| Compound | Space group | Method | Remark | Formation energy per atom [eV per atom] | experiment |
|---|---|---|---|---|---|
| rhombohedral Au$_5$Sn | R32 | r2SCAN meta-GGA | - | -0.01 | formation enthalpy = -34.8 kJ/mol (ζ′, hcp) |
| La2AgSi2 | C2/m | r2SCAN-L | doubtful: it includes the strain energy of another functional's geometry | -0.62 | - |
| monoclinic AlIn$_3$Br$_{12}$ | C2 | r2SCAN+D3(BJ) | - | -1.28 | - |
| hexagonal TiNbGaC | P$\bar{6}$m2 | DFT (PBEsol) | - | -0.76 | - |
| orthorhombic La$_3$RhO$_7$ | Cmcm | DFT-LDA | doubtful: it includes the strain energy of another functional's geometry | -2.97 | - |
| orthorhombic strontium iodide (SrI$_2$) | Pbca | HSE06 hybrid DFT | - | -1.97 | formation enthalpy = -558.1 kJ/mol (298 K) |
| orthorhombic KCa$_2$BiO$_5$ | Immm | MACE-MPA-0 (machine-learned potential) | - | -2.08 | - |
| monoclinic ScBr$_2$I | C2/m | optPBE-vdW | doubtful: it includes the strain energy of another functional's geometry | -1.92 | - |
| Y4HfZrAs5P | Cm | BEEF-vdW | doubtful: it includes the strain energy of another functional's geometry | -1.38 | - |
| PdFe6 | C2/m | SCAN+rVV10 | doubtful: it includes the strain energy of another functional's geometry | -0.07 | - |
| rhombohedral SrCa$_8$Pd$_6$ | R$\bar{3}$ | HSE06 hybrid DFT | doubtful: it includes the strain energy of another functional's geometry | -0.61 | - |
| rhombohedral InNiO$_3$ | R3c | DFT (PBEsol) | doubtful | -1.20 | - |